First-principles data

Within scalar-relativistic r2SCAN, a pair of neutral Se and Ta atoms in vacuum (screened-to-unscreened ratio of the internuclear potential, for the lowest state found) (remark: not checked against measurements) is found to have an interatomic screening function at 0.8 Å separation of 0.0112 and an interatomic screening function at 0.9 Å separation of 0.00772.